[GGA-PBEsol] GdCdAsO in P4/nmm, biaxial ε∥ = -1.6%, (001) plane: lattice constant a = 4.015 angstrom, unit cell dimension c = 9.106 angstrom, calculated density = 8.160 g/cm3, average nearest-neighbor distance ⟨dNN⟩ = 2.513 angstrom, minimum distance from Gd to its nearest neighbors = 2.286 angstrom, longest center-to-vertex distance in the Gd coordination polyhedron = 2.286 angstrom